Task: estimate the DFT-r2SCAN result for tetragonal ScMg3Ag4 in #123.
Answer: reflectivity at 450 nm 67 %, reflectivity at 550 nm 63 %, reflectivity at 633 nm 65 % and reflectivity at 650 nm 65 %

Q: What does DFT-r2SCAN give for rhombohedral PaSc3Ru3 in #160?
A: The reflectivity at 450 nm is 51 %, the reflectivity at 550 nm is 53 %, the reflectivity at 633 nm is 53 % and the reflectivity at 650 nm is 52 %.

Q: What does DFT-r2SCAN give for monoclinic AgSe in #15?
A: The reflectivity at 450 nm is 45 %, the reflectivity at 550 nm is 57 %, the reflectivity at 633 nm is 58 % and the reflectivity at 650 nm is 59 %.

Q: What does DFT-r2SCAN give for tetragonal BaRh2Ga2 in #139?
A: The reflectivity at 450 nm is 51 %, the reflectivity at 550 nm is 47 %, the reflectivity at 633 nm is 55 % and the reflectivity at 650 nm is 55 %.

Task: estimate the DFT-r2SCAN result for Ta5GaB2 in I4/mcm.
Answer: reflectivity at 450 nm 46 %, reflectivity at 550 nm 49 %, reflectivity at 633 nm 50 % and reflectivity at 650 nm 51 %

Q: What does DFT-r2SCAN give for orthorhombic BaNi2As4 in #71?
A: The reflectivity at 450 nm is 44 %, the reflectivity at 550 nm is 46 %, the reflectivity at 633 nm is 53 % and the reflectivity at 650 nm is 53 %.

Q: What does DFT-r2SCAN give for ThPtIn in P-62m?
A: The reflectivity at 450 nm is 51 %, the reflectivity at 550 nm is 55 %, the reflectivity at 633 nm is 55 % and the reflectivity at 650 nm is 55 %.

Q: What does DFT-r2SCAN give for orthorhombic Au6Zn5 in #71?
A: The reflectivity at 450 nm is 67 %, the reflectivity at 550 nm is 76 %, the reflectivity at 633 nm is 85 % and the reflectivity at 650 nm is 86 %.

Q: What does DFT-r2SCAN give for rhombohedral ZnIn3 in #166?
A: The reflectivity at 450 nm is 86 %, the reflectivity at 550 nm is 85 %, the reflectivity at 633 nm is 79 % and the reflectivity at 650 nm is 78 %.

Q: What does DFT-r2SCAN give for ScHf2Zr4Ti in P4/mmm?
A: The reflectivity at 450 nm is 50 %, the reflectivity at 550 nm is 53 %, the reflectivity at 633 nm is 59 % and the reflectivity at 650 nm is 60 %.

Task: estimate the DFT-r2SCAN result for MgNiGa in Imma.
Answer: reflectivity at 450 nm 49 %, reflectivity at 550 nm 54 %, reflectivity at 633 nm 61 % and reflectivity at 650 nm 62 %

Q: What does r2SCAN+rVV10 give for monoclinic Y6Sb3PSe2 in #12?
A: The reflectivity at 450 nm is 35 %, the reflectivity at 550 nm is 31 %, the reflectivity at 633 nm is 31 % and the reflectivity at 650 nm is 31 %.

Q: What does DFT-r2SCAN give for tetragonal MgIr2Ge in #123?
A: The reflectivity at 450 nm is 49 %, the reflectivity at 550 nm is 47 %, the reflectivity at 633 nm is 47 % and the reflectivity at 650 nm is 47 %.

Q: What does DFT-r2SCAN give for cubic Ce3Tl in #221?
A: The reflectivity at 450 nm is 55 %, the reflectivity at 550 nm is 61 %, the reflectivity at 633 nm is 64 % and the reflectivity at 650 nm is 64 %.

Task: estimate the DFT-r2SCAN result for tetragonal MgZrRh in #129.
Answer: reflectivity at 450 nm 57 %, reflectivity at 550 nm 53 %, reflectivity at 633 nm 51 % and reflectivity at 650 nm 52 %

Task: estimate the r2SCAN+rVV10 result for hexagonal BaSnSb in #187.
Answer: reflectivity at 450 nm 47 %, reflectivity at 550 nm 42 %, reflectivity at 633 nm 41 % and reflectivity at 650 nm 41 %

Q: What does DFT-r2SCAN give for tetragonal GdB4 in #127?
A: The reflectivity at 450 nm is 30 %, the reflectivity at 550 nm is 35 %, the reflectivity at 633 nm is 39 % and the reflectivity at 650 nm is 41 %.

Task: estimate the DFT-r2SCAN result for tetragonal Sr2Cu4AgGe3 in #115.
Answer: reflectivity at 450 nm 49 %, reflectivity at 550 nm 54 %, reflectivity at 633 nm 60 % and reflectivity at 650 nm 60 %

Q: What does DFT-r2SCAN give for monoclinic ScRhZn11 in #12?
A: The reflectivity at 450 nm is 54 %, the reflectivity at 550 nm is 55 %, the reflectivity at 633 nm is 60 % and the reflectivity at 650 nm is 61 %.

Q: What does r2SCAN+rVV10 give for monoclinic CrCl2F4 in #12?
A: The reflectivity at 450 nm is 15 %, the reflectivity at 550 nm is 12 %, the reflectivity at 633 nm is 33 % and the reflectivity at 650 nm is 34 %.

Task: estimate the DFT-r2SCAN result for Ti4TaIn3 in I4/mmm.
Answer: reflectivity at 450 nm 48 %, reflectivity at 550 nm 57 %, reflectivity at 633 nm 59 % and reflectivity at 650 nm 59 %

Q: What does DFT-r2SCAN give for tetragonal AgAu14Sn in #123?
A: The reflectivity at 450 nm is 48 %, the reflectivity at 550 nm is 66 %, the reflectivity at 633 nm is 79 % and the reflectivity at 650 nm is 81 %.

Task: estimate the DFT-r2SCAN result for Ga3Al5 in Cmmm.
Answer: reflectivity at 450 nm 93 %, reflectivity at 550 nm 92 %, reflectivity at 633 nm 92 % and reflectivity at 650 nm 92 %

Task: estimate the DFT-r2SCAN result for Pd2Pt3Sb2 in C2/m.
Answer: reflectivity at 450 nm 50 %, reflectivity at 550 nm 55 %, reflectivity at 633 nm 59 % and reflectivity at 650 nm 60 %